Simulation summary

| formula | space group | theory | remark | result |
|---|---|---|---|---|
| InYSr₂S₅ | No. 36 | DFT (r2SCAN) | - | high-frequency relative permittivity 5.48; ε0 − ε∞ 18.4; optical index n 2.34; Δn 0.038; sub-gap reflectivity R 0.161; αel 31.5 Å³ per formula unit |
| TaNb(PO4)3 | R3c | r2SCAN and HSE06 | has imaginary modes | high-frequency relative permittivity 3.07; optical index n 1.75; Δn 0.019; sub-gap reflectivity R 0.075; αel 23.9 Å³ per formula unit; largest ωLO among the polar modes 1240 cm⁻¹ |
| Cu₃K₂Ge₅O₁₄ | No. 2 | hybrid DFT (HSE06) | - | high-frequency relative permittivity 3.08; optical index n 1.76; Δn 0.125; sub-gap reflectivity R 0.075; αel 31.9 Å³ per formula unit |
| LiCuVO4 | Imma | r2SCAN and HSE06 | - | high-frequency relative permittivity 4.24; ε0 − ε∞ 7.52; optical index n 2.06; Δn 0.214; sub-gap reflectivity R 0.120; αel 8.78 Å³ per formula unit |